Computed values

Crystal	Symmetry	System	Method	Remark	Result
SiC	F-43m	in shear on (110) along [1-10], other stresses relaxed	r2SCAN	-	relative change in shear-plane spacing at 21% shear strain -2.4 %; relative change in shear-plane spacing at 24.5% shear strain -3.2 %; relative change in shear-plane spacing at 28% shear strain -4.0 %; relative change in shear-plane spacing at 31.5% shear strain -4.9 %; relative change in shear-plane spacing at 35% shear strain -5.7 %; relative change in shear-plane spacing at 38.5% shear strain -6.6 %
BP	F-43m	in shear on (111) along [11-2], other stresses relaxed	r2SCAN	-	relative change in shear-plane spacing at 1.4% shear strain 0.0 %; relative change in shear-plane spacing at 3.5% shear strain 0.0 %; relative change in shear-plane spacing at 7% shear strain 0.2 %; relative change in shear-plane spacing at 10.5% shear strain 0.3 %; relative change in shear-plane spacing at 14% shear strain 0.5 %; relative change in shear-plane spacing at 17.5% shear strain 0.7 %
Ni2Al3	P-3m1	D513 structure, in shear on (11-20) along [0001], other stresses relaxed	r2SCAN	the indices depend on the axes' setting, which may be turned 180° about c from the usual one	relative change in shear-plane spacing at 1.4% shear strain 0.0 %; relative change in shear-plane spacing at 3.5% shear strain 0.1 %; relative change in shear-plane spacing at 7% shear strain 0.3 %; relative change in shear-plane spacing at 10.5% shear strain 0.7 %; relative change in shear-plane spacing at 14% shear strain 1.2 %; relative change in shear-plane spacing at 17.5% shear strain 1.8 %
ZrSi2	Cmcm	C49 structure, axes c < a < b, in shear on (010) along [100], other stresses relaxed	r2SCAN	-	relative change in shear-plane spacing at 18.6% shear strain 4.8 %; relative change in shear-plane spacing at 19.2% shear strain 5.2 %; relative change in shear-plane spacing at 19.7% shear strain 5.2 %; relative change in shear-plane spacing at 20.1% shear strain 5.2 %; relative change in shear-plane spacing at 21% shear strain 5.3 %
PtAl2	Fm-3m	fluorite-type structure, in biaxial tension in (100), equal strains in the plane, free along its normal	r2SCAN	past the first instability in r2SCAN	ε_⊥ at biaxial strain ε_∥ = 24% -13.8 %; ε_⊥ at biaxial strain ε_∥ = 26% -14.3 %; ε_⊥ at biaxial strain ε_∥ = 28% -14.6 %; ε_⊥ at biaxial strain ε_∥ = 30% -15.0 %
Ti2N	P42/mnm	anti-rutile-type structure, in shear on (010) along [001], other stresses relaxed	r2SCAN	-	relative change in shear-plane spacing at 18.4% shear strain 3.4 %; relative change in shear-plane spacing at 19.2% shear strain 4.2 %; relative change in shear-plane spacing at 21% shear strain 5.4 %
Ru	Fm-3m	in shear on (001) along [100], other stresses relaxed	r2SCAN	-	relative change in shear-plane spacing at 1.4% shear strain 0.0 %; relative change in shear-plane spacing at 3.5% shear strain 0.2 %
ScAl3	Pm-3m	L12 structure, in shear on (110) along [1-10], other stresses relaxed	r2SCAN	-	relative change in shear-plane spacing at 1.4% shear strain 0.0 %; relative change in shear-plane spacing at 3.5% shear strain 0.0 %; relative change in shear-plane spacing at 7% shear strain 0.1 %; relative change in shear-plane spacing at 10.5% shear strain 0.2 %; relative change in shear-plane spacing at 14% shear strain 0.4 %; relative change in shear-plane spacing at 17.5% shear strain 0.8 %
BaF2	Fm-3m	fluorite-type structure, in shear on (001) along [100], other stresses relaxed	r2SCAN	-	relative change in shear-plane spacing at 1.4% shear strain 0.0 %; relative change in shear-plane spacing at 3.5% shear strain 0.0 %; relative change in shear-plane spacing at 7% shear strain 0.1 %; relative change in shear-plane spacing at 10.5% shear strain 0.2 %; relative change in shear-plane spacing at 14% shear strain 0.4 %; relative change in shear-plane spacing at 17.5% shear strain 0.7 %
TiB2	P6/mmm	AlB2-type structure, in shear on (0001) along [1-100], other stresses relaxed	r2SCAN	-	relative change in shear-plane spacing at 1.4% shear strain 0.0 %; relative change in shear-plane spacing at 3.5% shear strain 0.1 %; relative change in shear-plane spacing at 7% shear strain 0.6 %; relative change in shear-plane spacing at 10.5% shear strain 1.3 %; relative change in shear-plane spacing at 14% shear strain 2.4 %; relative change in shear-plane spacing at 17.5% shear strain 3.6 %
LiF	Fm-3m	in shear on (110) along [1-10], other stresses relaxed	r2SCAN	-	relative change in shear-plane spacing at 1.4% shear strain 0.0 %; relative change in shear-plane spacing at 3.5% shear strain 0.1 %; relative change in shear-plane spacing at 7% shear strain 0.5 %; relative change in shear-plane spacing at 10.5% shear strain 1.1 %
Fe	Im-3m	in shear on (110) along [001], other stresses relaxed	PBEsol	past the first instability in PBEsol	relative change in shear-plane spacing at 24.5% shear strain 8.2 %; relative change in shear-plane spacing at 28% shear strain 9.8 %; relative change in shear-plane spacing at 31.5% shear strain 11.4 %; relative change in shear-plane spacing at 35% shear strain 12.9 %